formula	system	functional	remark	atoms-in-molecules (AIM) charge of the reacting N atom at the transition state [e]	atoms-in-molecules (AIM) charge of the reacting H atom at the transition state [e]	atoms-in-molecules (AIM) charge of the reacting Mo atom at the transition state [e]	atoms-in-molecules (AIM) charge of the reacting Cl atom at the transition state [e]
amorphous Si₃N₄ surface with 4.3 NH₂ nm⁻² and 4.3 NH nm⁻²	reaction N-H* + MoO2Cl2 → N-MoO2Cl* + HCl at a full inhibitor layer of HCOOH (bound by HCOOH + NH2* → CHO2* + NH3; 4.3 per nm²), A = 1.16 nm² per cell	r2SCAN+rVV10	an unconfirmed saddle; one patch of a glass that a learned potential made; the slab has a lower form	-1.98	0.42	2.55	-0.54